Computed values

rock-salt TaC in Fm-3m, +3% uniaxial strain along [111] by LDA → wavenumber of the lowest-lying optical phonon at the Brillouin zone centre (negative if imaginary) 550.1 cm⁻¹
Mn2SnTe4 in Cmmm by r2SCAN (remark: not the ground state) → enthalpy of formation -0.37 eV/atom
Sc3InGa2N6 in P3m1 by PET-OMAD-S (machine-learned potential) → polycrystalline shear modulus in the Voigt-Reuss-Hill approximation 117.1 GPa, VRH Young's modulus 293.3 GPa, elastic stiffness coefficient c11 376.0 GPa, elastic stiffness coefficient c12 123.0 GPa, elastic stiffness coefficient c13 93.21 GPa, elastic stiffness coefficient c33 402.7 GPa
Na2Ga2S2TeSe in Pm by PBEsol+D3(BJ) → computed direct gap E_g,dir 1.116 eV
stannite Cu2HgSiTe4 in I-42m by B3LYP → computed E_g 1.13 eV
orthorhombic HgO, -1% (001) biaxial strain by G0W0+BSE → lowest direct exciton binding energy 0.537 eV
SrAgNiZn in R3m by PBEsol (remark: doubtful) → bulk resistivity at room temperature 20.1 micro-ohm cm
Ta in Im-3m, -1.2% axial strain in the [111] direction by WC → resistivity–mean free path product in the basal plane 4.191 10⁻¹⁶ Ω m², out-of-plane (c-axis) ρλ product 4.236 10⁻¹⁶ Ω m²